Simulation summary

orthorhombic Ag2S3(100) surface (space group Fdd2), film thickness 9.0 Å by r2SCAN+D4 → electron affinity 4.60 eV
Ba2SrS3, (100) film, approximately 11 Å thick, {110} in cubic notation by HSE06 hybrid DFT → electron affinity 1.62 eV